Relaxed structures from a DFT study of the ligand transfer F* + Al(C2H5)3 → C2H5* + AlF(C2H5)2, which hands C2H5 to a top Si atom (originally bonded to 3 O and 1 F) on amorphous SiO2 with 4.1 F per nm²

They can include metastable forms and reference structures, such as a clean host or a free molecule. Learned potentials proposed many of the starting structures, and made any amorphous part.

A slab (AlC6F6H21O54Si29), relaxed in r2SCAN+rVV10 with the first 43 atoms held:
117
Lattice="12.0481 0 0 -0.1842 12.0409 0 0 0 27.5" pbc="T T F"
H 6.495 8.504 6
H 1.397 2.37 6.221
H 5.891 4.253 6.189
H 11.44 11.547 6.235
O 0.269 11.591 6.618
O 0.771 2.226 6.933
O 8.161 3.645 7.092
H 10.633 4.226 7.212
Si 6.606 3.958 7.436
Si 6.571 8.685 7.449
Si 0.771 0.764 7.654
O 7.192 10.182 7.743
H 2.94 4.14 7.884
Si 9.444 3.98 8.027
O 5.941 2.668 8.148
O 7.549 7.546 8.092
O 5.076 8.57 8.086
O 2.237 0.405 8.21
O 6.488 5.182 8.481
O 9.145 0.083 8.704
O 11.695 0.874 8.784
O 9.067 5.368 8.81
O 3.884 10.753 8.875
O 9.703 2.679 8.951
Si 7.654 6.183 8.968
Si 7.948 10.878 9
Si 3.326 0.06 9.347
Si 10.2 1.178 9.301
Si 2.994 4.342 9.335
Si 4.285 9.267 9.312
Si 5.335 2.545 9.649
O 8.806 9.659 9.647
O 4.435 1.199 9.654
O 2.707 5.875 9.705
O 2.968 8.441 9.835
O 4.384 3.811 9.963
O 1.833 3.47 10.075
O 6.863 11.426 10.101
O 7.36 6.45 10.524
O 5.329 9.28 10.562
Si 2.962 7.071 10.73
O 2.308 11.819 10.685
O 6.532 2.605 10.753
O 10.302 1.104 10.918
Si 9.249 9.622 11.22
O 11.582 3.346 11.375
O 4.443 6.922 11.366
Si 1.147 3.298 11.522
O 8.933 3.233 11.638
O 9.23 8.066 11.607
O 10.695 10.261 11.556
Si 7.022 11.501 11.712
Si 10.339 2.446 11.849
O 1.748 7.089 11.801
Si 7.988 7.065 11.883
Si 5.26 8.243 11.854
Si 7.547 2.472 11.975
O 7.838 0.884 12.115
O 1.623 1.887 12.127
O 8.108 10.373 12.107
Si 2.122 0.351 12.159
O 1.544 4.544 12.482
O 6.703 7.863 12.477
O 5.624 11.322 12.494
O 11.446 6.13 12.691
O 0.715 11.494 12.732
Si 1.019 6.041 12.805
O 8.695 6.006 12.882
O 4.335 8.836 13.034
Si 11.365 10.728 12.969
O 3.453 0.307 13.08
O 10.47 2.069 13.406
O 7.035 2.922 13.442
Si 10.129 6.085 13.649
Si 4.674 11.862 13.709
O 11.655 9.392 13.84
O 10.279 11.573 13.82
H 4.374 4.35 13.878
H 5.678 5.53 13.879
H 4.003 6.051 13.99
C 4.71 5.288 14.332
O 1.46 6.427 14.309
Si 9.987 0.936 14.452
O 5.692 0.952 14.498
F 10.212 4.769 14.507
H 2.948 2.562 14.612
O 10.17 7.356 14.645
Si 4.223 9.111 14.615
Si 7.014 1.86 14.681
O 8.399 1.012 14.766
O 4.346 10.702 14.79
H 1.541 1.62 15.101
Si 11.085 8.594 15.121
O 2.825 8.553 15.191
F 5.399 8.42 15.388
C 2.345 2.267 15.475
Si 1.711 7.45 15.511
H 1.15 4.057 15.559
F 10.747 1.165 15.803
C 4.778 5.204 15.859
F 6.872 2.639 16.03
O 0.322 8.108 15.974
F 10.21 9.516 16.034
H 2.983 1.642 16.109
H 5.583 4.515 16.139
C 1.811 3.493 16.23
H 5.12 6.166 16.26
F 2.215 6.585 16.757
H 1.162 3.159 17.049
Al 3.238 4.653 16.959
C 3.485 4.808 18.899
H 5.429 5.806 18.93
H 4.072 6.915 18.989
H 3.86 3.853 19.289
C 4.424 5.94 19.338
H 2.504 4.93 19.376
H 4.524 6.01 20.425

A slab (AlC6F6H21O54Si29), relaxed in r2SCAN+rVV10 with the first 43 atoms held:
117
Lattice="12.0481 0 0 -0.1842 12.0409 0 0 0 27.5" pbc="T T F"
H 6.495 8.504 6
H 1.397 2.37 6.221
H 5.891 4.253 6.189
H 11.44 11.547 6.235
O 0.269 11.591 6.618
O 0.771 2.226 6.933
O 8.161 3.645 7.092
H 10.633 4.226 7.212
Si 6.606 3.958 7.436
Si 6.571 8.685 7.449
Si 0.771 0.764 7.654
O 7.192 10.182 7.743
H 2.94 4.14 7.884
Si 9.444 3.98 8.027
O 5.941 2.668 8.148
O 7.549 7.546 8.092
O 5.076 8.57 8.086
O 2.237 0.405 8.21
O 6.488 5.182 8.481
O 9.145 0.083 8.704
O 11.695 0.874 8.784
O 9.067 5.368 8.81
O 3.884 10.753 8.875
O 9.703 2.679 8.951
Si 7.654 6.183 8.968
Si 7.948 10.878 9
Si 3.326 0.06 9.347
Si 10.2 1.178 9.301
Si 2.994 4.342 9.335
Si 4.285 9.267 9.312
Si 5.335 2.545 9.649
O 8.806 9.659 9.647
O 4.435 1.199 9.654
O 2.707 5.875 9.705
O 2.968 8.441 9.835
O 4.384 3.811 9.963
O 1.833 3.47 10.075
O 6.863 11.426 10.101
O 7.36 6.45 10.524
O 5.329 9.28 10.562
Si 2.962 7.071 10.73
O 2.308 11.819 10.685
O 6.532 2.605 10.753
O 10.303 1.109 10.918
Si 9.243 9.625 11.225
O 11.568 3.37 11.362
O 4.436 6.925 11.383
Si 1.132 3.303 11.514
O 8.93 3.238 11.633
O 9.226 8.068 11.61
O 10.687 10.261 11.576
Si 7.017 11.508 11.711
Si 10.337 2.456 11.842
O 1.74 7.087 11.792
Si 7.989 7.061 11.885
Si 5.262 8.246 11.86
Si 7.546 2.479 11.976
O 7.834 0.889 12.122
O 1.573 1.879 12.111
O 8.098 10.375 12.108
Si 2.106 0.357 12.152
O 1.545 4.539 12.478
O 6.701 7.851 12.483
O 5.61 11.337 12.48
O 11.461 6.135 12.738
O 0.719 11.482 12.741
Si 1.035 6.038 12.812
O 8.706 6.003 12.878
O 4.351 8.85 13.044
Si 11.362 10.728 12.989
O 3.448 0.36 13.057
O 10.474 2.081 13.399
O 7.039 2.943 13.44
Si 10.126 6.087 13.67
Si 4.661 11.898 13.686
O 10.281 11.585 13.835
O 11.652 9.397 13.868
O 1.54 6.411 14.299
O 5.695 0.972 14.476
Si 9.99 0.956 14.454
H 2.876 2.663 14.488
F 10.195 4.773 14.53
Si 4.208 9.162 14.614
Si 7.012 1.881 14.678
H 4.934 4.383 14.669
H 4.39 6.019 14.683
O 10.152 7.362 14.66
O 8.403 1.044 14.774
O 4.302 10.755 14.77
H 6.875 5.941 15.096
Si 11.096 8.578 15.142
H 1.554 1.703 15.153
O 2.808 8.599 15.174
C 4.799 5.239 15.346
C 2.403 2.343 15.422
F 5.384 8.522 15.427
Si 1.75 7.444 15.5
H 1.215 4.111 15.741
F 10.754 1.195 15.801
H 3.127 1.706 15.941
C 6.165 5.684 15.892
F 6.831 2.64 16.033
O 0.337 8.047 15.966
F 10.251 9.495 16.087
C 1.987 3.546 16.28
H 6.623 4.899 16.493
H 6.075 6.559 16.535
F 2.323 6.603 16.734
Al 3.501 4.727 16.759
H 1.49 3.19 17.189
C 4.055 4.92 18.631
H 4.616 5.857 18.743
H 4.79 4.137 18.861
H 2.183 5.662 19.487
H 2.37 3.922 19.602
C 2.915 4.867 19.657
H 3.268 4.975 20.686

A slab (AlC6F6H21O54Si29), relaxed in r2SCAN+rVV10 with the first 43 atoms held:
117
Lattice="12.0481 0 0 -0.1842 12.0409 0 0 0 27.5" pbc="T T F"
H 6.495 8.504 6
H 1.397 2.37 6.221
H 5.891 4.253 6.189
H 11.44 11.547 6.235
O 0.269 11.591 6.618
O 0.771 2.226 6.933
O 8.161 3.645 7.092
H 10.633 4.226 7.212
Si 6.606 3.958 7.436
Si 6.571 8.685 7.449
Si 0.771 0.764 7.654
O 7.192 10.182 7.743
H 2.94 4.14 7.884
Si 9.444 3.98 8.027
O 5.941 2.668 8.148
O 7.549 7.546 8.092
O 5.076 8.57 8.086
O 2.237 0.405 8.21
O 6.488 5.182 8.481
O 9.145 0.083 8.704
O 11.695 0.874 8.784
O 9.067 5.368 8.81
O 3.884 10.753 8.875
O 9.703 2.679 8.951
Si 7.654 6.183 8.968
Si 7.948 10.878 9
Si 3.326 0.06 9.347
Si 10.2 1.178 9.301
Si 2.994 4.342 9.335
Si 4.285 9.267 9.312
Si 5.335 2.545 9.649
O 8.806 9.659 9.647
O 4.435 1.199 9.654
O 2.707 5.875 9.705
O 2.968 8.441 9.835
O 4.384 3.811 9.963
O 1.833 3.47 10.075
O 6.863 11.426 10.101
O 7.36 6.45 10.524
O 5.329 9.28 10.562
Si 2.962 7.071 10.73
O 2.308 11.819 10.685
O 6.532 2.605 10.753
O 10.307 1.108 10.918
Si 9.238 9.625 11.224
O 11.59 3.347 11.389
O 4.438 6.922 11.383
Si 1.156 3.295 11.526
O 8.939 3.238 11.631
O 9.226 8.069 11.609
O 10.678 10.269 11.57
Si 7.021 11.514 11.711
O 1.748 7.087 11.802
Si 10.342 2.447 11.852
Si 7.991 7.06 11.884
Si 5.264 8.245 11.854
Si 7.553 2.48 11.969
O 7.849 0.892 12.117
O 1.634 1.882 12.124
O 8.091 10.37 12.108
Si 2.111 0.339 12.163
O 1.566 4.541 12.479
O 6.701 7.847 12.483
O 5.616 11.356 12.482
O 11.472 6.125 12.743
O 0.69 11.501 12.736
Si 1.046 6.034 12.823
O 8.708 5.999 12.871
O 4.349 8.861 13.026
Si 11.337 10.738 12.988
O 3.429 0.275 13.107
O 10.458 2.073 13.411
O 7.02 2.952 13.418
Si 10.129 6.075 13.664
Si 4.678 11.878 13.713
O 10.241 11.584 13.83
O 11.622 9.403 13.864
O 1.549 6.404 14.315
O 5.669 0.996 14.487
Si 9.954 0.952 14.46
F 10.18 4.747 14.504
Si 4.204 9.132 14.604
Si 6.983 1.917 14.678
O 10.147 7.349 14.655
O 8.368 1.067 14.782
H 2.245 2.044 14.761
O 4.419 10.709 14.804
H 0.94 3.186 15.074
Si 11.073 8.578 15.137
O 2.751 8.658 15.108
F 5.291 8.333 15.406
C 1.767 2.642 15.543
H 3.24 4.226 15.489
Si 1.735 7.478 15.489
F 10.713 1.163 15.815
F 6.808 2.743 15.992
O 0.322 8.07 15.957
F 10.214 9.486 16.078
H 1.31 1.942 16.248
C 2.75 3.592 16.243
H 11.722 5.195 16.445
H 3.568 3.012 16.688
F 2.382 6.703 16.727
C -0.024 5.056 17.491
H 11.399 2.958 17.581
Al 1.919 4.738 17.624
H 10.118 4.077 18.016
H 11.761 5.992 18
C 11.197 3.904 18.088
H 11.424 3.756 19.147
H 3.885 5.358 19.107
C 2.842 5.09 19.319
H 2.14 7.131 19.681
H 2.913 4.151 19.884
C 2.191 6.168 20.197
H 1.165 5.901 20.462
H 2.733 6.336 21.132

A slab (C2F5H11O54Si29), relaxed in r2SCAN+rVV10 with the first 43 atoms held:
101
Lattice="12.0481 0 0 -0.1842 12.0409 0 0 0 27.5" pbc="T T F"
H 6.495 8.504 6
H 1.397 2.37 6.221
H 5.891 4.253 6.189
H 11.44 11.547 6.235
O 0.269 11.591 6.618
O 0.771 2.226 6.933
O 8.161 3.645 7.092
H 10.633 4.226 7.212
Si 6.606 3.958 7.436
Si 6.571 8.685 7.449
Si 0.771 0.764 7.654
O 7.192 10.182 7.743
H 2.94 4.14 7.884
Si 9.444 3.98 8.027
O 5.941 2.668 8.148
O 7.549 7.546 8.092
O 5.076 8.57 8.086
O 2.237 0.405 8.21
O 6.488 5.182 8.481
O 9.145 0.083 8.704
O 11.695 0.874 8.784
O 9.067 5.368 8.81
O 3.884 10.753 8.875
O 9.703 2.679 8.951
Si 7.654 6.183 8.968
Si 7.948 10.878 9
Si 3.326 0.06 9.347
Si 10.2 1.178 9.301
Si 2.994 4.342 9.335
Si 4.285 9.267 9.312
Si 5.335 2.545 9.649
O 8.806 9.659 9.647
O 4.435 1.199 9.654
O 2.707 5.875 9.705
O 2.968 8.441 9.835
O 4.384 3.811 9.963
O 1.833 3.47 10.075
O 6.863 11.426 10.101
O 7.36 6.45 10.524
O 5.329 9.28 10.562
Si 2.962 7.071 10.73
O 2.308 11.819 10.685
O 6.532 2.605 10.753
O 10.3 1.105 10.918
Si 9.24 9.623 11.225
O 11.585 3.342 11.379
O 4.442 6.918 11.375
Si 1.152 3.303 11.523
O 8.934 3.234 11.637
O 9.225 8.066 11.607
O 10.68 10.265 11.575
Si 7.016 11.506 11.711
Si 10.339 2.446 11.848
O 1.751 7.089 11.8
Si 7.989 7.059 11.886
Si 5.261 8.243 11.854
Si 7.548 2.473 11.97
O 7.839 0.885 12.124
O 1.635 1.894 12.137
O 8.091 10.368 12.108
Si 2.112 0.35 12.159
O 1.553 4.546 12.478
O 6.698 7.845 12.484
O 5.61 11.344 12.482
O 11.46 6.132 12.706
O 0.689 11.516 12.731
Si 1.037 6.046 12.826
O 8.705 6.001 12.878
O 4.341 8.855 13.022
Si 11.348 10.734 12.989
O 3.431 0.298 13.105
O 10.458 2.074 13.409
O 7.012 2.938 13.423
Si 10.138 6.096 13.652
Si 4.668 11.861 13.711
O 10.251 11.582 13.833
O 11.659 9.412 13.866
O 1.505 6.393 14.319
Si 9.962 0.949 14.456
O 5.674 0.967 14.496
F 10.211 4.785 14.523
O 10.159 7.375 14.635
Si 4.176 9.111 14.603
Si 6.984 1.894 14.675
O 8.376 1.059 14.788
O 4.374 10.698 14.795
O 2.757 8.595 15.124
Si 11.115 8.579 15.138
F 5.317 8.363 15.391
Si 1.766 7.38 15.589
F 10.725 1.181 15.808
H 3.34 4.796 15.816
F 6.799 2.72 15.992
O 0.328 8.045 15.978
F 10.245 9.497 16.067
H 4.472 6.098 16.177
C 3.641 5.517 16.578
C 2.463 6.414 16.985
H 4.019 4.956 17.432
H 1.654 5.809 17.406
H 2.762 7.109 17.776

A slab (AlC6F6H21O54Si29), relaxed in r2SCAN+rVV10 with the first 43 atoms held:
117
Lattice="12.0481 0 0 -0.1842 12.0409 0 0 0 27.5" pbc="T T F"
H 6.495 8.504 6
H 1.397 2.37 6.221
H 5.891 4.253 6.189
H 11.44 11.547 6.235
O 0.269 11.591 6.618
O 0.771 2.226 6.933
O 8.161 3.645 7.092
H 10.633 4.226 7.212
Si 6.606 3.958 7.436
Si 6.571 8.685 7.449
Si 0.771 0.764 7.654
O 7.192 10.182 7.743
H 2.94 4.14 7.884
Si 9.444 3.98 8.027
O 5.941 2.668 8.148
O 7.549 7.546 8.092
O 5.076 8.57 8.086
O 2.237 0.405 8.21
O 6.488 5.182 8.481
O 9.145 0.083 8.704
O 11.695 0.874 8.784
O 9.067 5.368 8.81
O 3.884 10.753 8.875
O 9.703 2.679 8.951
Si 7.654 6.183 8.968
Si 7.948 10.878 9
Si 3.326 0.06 9.347
Si 10.2 1.178 9.301
Si 2.994 4.342 9.335
Si 4.285 9.267 9.312
Si 5.335 2.545 9.649
O 8.806 9.659 9.647
O 4.435 1.199 9.654
O 2.707 5.875 9.705
O 2.968 8.441 9.835
O 4.384 3.811 9.963
O 1.833 3.47 10.075
O 6.863 11.426 10.101
O 7.36 6.45 10.524
O 5.329 9.28 10.562
Si 2.962 7.071 10.73
O 2.308 11.819 10.685
O 6.532 2.605 10.753
O 10.291 1.095 10.918
Si 9.236 9.616 11.226
O 11.603 3.3 11.392
O 4.427 6.94 11.413
Si 1.17 3.288 11.53
O 8.94 3.229 11.65
O 9.221 8.061 11.606
O 10.668 10.266 11.585
Si 7.028 11.507 11.707
O 1.749 7.08 11.804
Si 10.341 2.428 11.86
Si 7.984 7.056 11.89
Si 5.262 8.265 11.864
Si 7.548 2.474 11.97
O 7.843 0.886 12.123
O 8.086 10.361 12.11
Si 2.103 0.33 12.163
O 1.698 1.894 12.151
O 1.558 4.539 12.472
O 6.696 7.847 12.486
O 5.618 11.348 12.476
O 11.442 6.108 12.658
O 0.651 11.537 12.716
Si 1.018 6.033 12.815
O 8.697 5.999 12.883
O 4.38 8.967 13.011
Si 11.327 10.737 13.004
O 3.405 0.189 13.136
O 10.453 2.055 13.419
O 6.979 2.934 13.411
Si 10.142 6.086 13.637
Si 4.677 11.842 13.694
O 11.658 9.418 13.872
O 10.224 11.573 13.854
O 1.424 6.348 14.33
Si 9.934 0.944 14.471
O 5.644 0.961 14.492
F 10.218 4.771 14.501
O 10.186 7.361 14.621
Si 4.178 9.044 14.614
Si 6.954 1.904 14.673
O 8.345 1.077 14.782
O 2.705 8.549 14.929
O 4.463 10.671 14.86
Si 11.125 8.572 15.143
F 5.322 8.193 15.268
H 1.643 11.291 15.351
Si 1.759 7.37 15.558
H 7.281 10.666 15.686
F 10.666 1.187 15.836
H 3.197 4.711 15.821
F 6.746 2.748 15.973
H 4.443 5.95 15.999
O 0.34 8.052 15.985
F 10.24 9.476 16.07
H 3.218 1.225 16.209
H 0.866 0.331 16.357
C 1.539 11.695 16.363
C 3.611 5.456 16.503
C 3.016 0.345 16.833
C 7.258 10.597 16.779
Al 4.376 11.184 16.842
C 2.537 6.461 16.946
H 7.047 9.552 17.019
H 1.283 10.85 17.007
F 3.946 9.555 17.091
H 8.271 10.811 17.126
H 6.683 0.542 17.246
H 4.024 4.926 17.362
C 6.213 11.536 17.401
H 1.738 5.946 17.49
H 2.958 7.198 17.637
H 2.861 0.757 17.838
H 6.242 11.415 18.493

A slab (AlC6F6H21O54Si29), relaxed in r2SCAN+rVV10 with the first 43 atoms held:
117
Lattice="12.0481 0 0 -0.1842 12.0409 0 0 0 27.5" pbc="T T F"
H 6.495 8.504 6
H 1.397 2.37 6.221
H 5.891 4.253 6.189
H 11.44 11.547 6.235
O 0.269 11.591 6.618
O 0.771 2.226 6.933
O 8.161 3.645 7.092
H 10.633 4.226 7.212
Si 6.606 3.958 7.436
Si 6.571 8.685 7.449
Si 0.771 0.764 7.654
O 7.192 10.182 7.743
H 2.94 4.14 7.884
Si 9.444 3.98 8.027
O 5.941 2.668 8.148
O 7.549 7.546 8.092
O 5.076 8.57 8.086
O 2.237 0.405 8.21
O 6.488 5.182 8.481
O 9.145 0.083 8.704
O 11.695 0.874 8.784
O 9.067 5.368 8.81
O 3.884 10.753 8.875
O 9.703 2.679 8.951
Si 7.654 6.183 8.968
Si 7.948 10.878 9
Si 3.326 0.06 9.347
Si 10.2 1.178 9.301
Si 2.994 4.342 9.335
Si 4.285 9.267 9.312
Si 5.335 2.545 9.649
O 8.806 9.659 9.647
O 4.435 1.199 9.654
O 2.707 5.875 9.705
O 2.968 8.441 9.835
O 4.384 3.811 9.963
O 1.833 3.47 10.075
O 6.863 11.426 10.101
O 7.36 6.45 10.524
O 5.329 9.28 10.562
Si 2.962 7.071 10.73
O 2.308 11.819 10.685
O 6.532 2.605 10.753
O 10.293 1.097 10.918
Si 9.239 9.617 11.224
O 11.605 3.304 11.392
O 4.427 6.94 11.412
Si 1.172 3.29 11.532
O 8.941 3.231 11.644
O 9.221 8.062 11.607
O 10.674 10.265 11.574
Si 7.03 11.507 11.706
O 1.75 7.079 11.804
Si 10.343 2.432 11.857
Si 7.983 7.057 11.889
Si 5.259 8.266 11.866
Si 7.55 2.476 11.969
O 7.841 0.888 12.122
O 8.093 10.364 12.109
Si 2.107 0.33 12.164
O 1.698 1.894 12.152
O 1.56 4.54 12.477
O 6.695 7.849 12.486
O 5.62 11.341 12.472
O 11.452 6.114 12.687
O 0.658 11.533 12.718
Si 1.029 6.036 12.827
O 8.698 5.993 12.873
O 4.37 8.959 13.013
Si 11.33 10.735 12.994
O 3.409 0.186 13.135
O 10.453 2.063 13.418
O 6.994 2.936 13.416
Si 10.135 6.088 13.642
Si 4.682 11.84 13.69
O 10.229 11.576 13.839
O 11.647 9.415 13.865
O 1.462 6.357 14.335
Si 9.942 0.943 14.464
O 5.65 0.963 14.478
F 10.207 4.778 14.514
O 10.152 7.372 14.616
Si 4.153 9.051 14.614
Si 6.964 1.896 14.67
O 8.352 1.06 14.774
O 2.663 8.604 14.93
O 4.483 10.67 14.858
Si 11.097 8.579 15.134
F 5.265 8.169 15.284
H 1.697 11.426 15.38
Si 1.748 7.399 15.562
F 10.674 1.179 15.829
F 6.759 2.719 15.983
O 0.307 8.046 15.974
F 10.212 9.491 16.054
H 3.369 1.293 16.247
H 0.985 0.51 16.396
C 1.621 11.831 16.395
H 6.938 11.736 16.616
H 3.594 6.499 16.835
Al 4.437 11.183 16.847
C 3.134 0.412 16.86
H 2.168 5.493 16.951
C 2.51 6.532 16.99
H 1.325 10.997 17.036
F 3.924 9.578 17.089
C 6.272 11.485 17.451
H 6.655 10.524 17.817
H 3.009 0.815 17.872
H 6.224 1.48 18.23
C 2.188 7.15 18.358
H 2.553 8.174 18.421
H 1.113 7.16 18.54
C 6.596 0.506 18.555
H 7.634 0.645 18.868
H 2.658 6.575 19.156
H 6.027 0.229 19.447

A slab (C2F5H11O54Si29), relaxed in r2SCAN+rVV10 with the first 43 atoms held:
101
Lattice="12.0481 0 0 -0.1842 12.0409 0 0 0 27.5" pbc="T T F"
H 6.495 8.504 6
H 1.397 2.37 6.221
H 5.891 4.253 6.189
H 11.44 11.547 6.235
O 0.269 11.591 6.618
O 0.771 2.226 6.933
O 8.161 3.645 7.092
H 10.633 4.226 7.212
Si 6.606 3.958 7.436
Si 6.571 8.685 7.449
Si 0.771 0.764 7.654
O 7.192 10.182 7.743
H 2.94 4.14 7.884
Si 9.444 3.98 8.027
O 5.941 2.668 8.148
O 7.549 7.546 8.092
O 5.076 8.57 8.086
O 2.237 0.405 8.21
O 6.488 5.182 8.481
O 9.145 0.083 8.704
O 11.695 0.874 8.784
O 9.067 5.368 8.81
O 3.884 10.753 8.875
O 9.703 2.679 8.951
Si 7.654 6.183 8.968
Si 7.948 10.878 9
Si 3.326 0.06 9.347
Si 10.2 1.178 9.301
Si 2.994 4.342 9.335
Si 4.285 9.267 9.312
Si 5.335 2.545 9.649
O 8.806 9.659 9.647
O 4.435 1.199 9.654
O 2.707 5.875 9.705
O 2.968 8.441 9.835
O 4.384 3.811 9.963
O 1.833 3.47 10.075
O 6.863 11.426 10.101
O 7.36 6.45 10.524
O 5.329 9.28 10.562
Si 2.962 7.071 10.73
O 2.308 11.819 10.685
O 6.532 2.605 10.753
O 10.299 1.104 10.918
Si 9.24 9.623 11.225
O 11.585 3.343 11.378
O 4.441 6.919 11.378
Si 1.151 3.303 11.523
O 8.934 3.234 11.635
O 9.225 8.066 11.607
O 10.68 10.265 11.575
Si 7.017 11.506 11.711
Si 10.339 2.447 11.847
O 1.751 7.089 11.801
Si 7.989 7.059 11.886
Si 5.262 8.244 11.854
Si 7.549 2.474 11.97
O 7.84 0.886 12.124
O 1.631 1.893 12.135
O 8.092 10.369 12.108
Si 2.112 0.349 12.159
O 1.552 4.546 12.477
O 6.699 7.845 12.484
O 5.611 11.345 12.482
O 11.46 6.131 12.705
O 0.691 11.513 12.733
Si 1.037 6.046 12.825
O 8.705 6 12.877
O 4.344 8.856 13.024
Si 11.348 10.733 12.99
O 3.433 0.302 13.103
O 10.458 2.075 13.408
O 7.013 2.939 13.423
Si 10.138 6.094 13.651
Si 4.669 11.864 13.71
O 10.251 11.583 13.833
O 11.653 9.411 13.868
O 1.504 6.393 14.319
O 5.675 0.969 14.496
Si 9.962 0.951 14.456
F 10.211 4.782 14.52
O 10.159 7.371 14.636
Si 4.173 9.115 14.603
Si 6.985 1.895 14.674
O 8.377 1.06 14.788
O 4.372 10.701 14.795
O 2.752 8.6 15.117
Si 11.112 8.576 15.141
F 5.312 8.368 15.397
Si 1.766 7.382 15.587
F 10.726 1.182 15.807
H 3.383 4.829 15.811
F 6.8 2.723 15.991
O 0.327 8.043 15.979
F 10.242 9.49 16.073
H 4.492 6.144 16.2
C 3.664 5.546 16.584
C 2.466 6.42 16.984
H 4.039 4.981 17.437
H 1.663 5.796 17.389
H 2.74 7.114 17.785
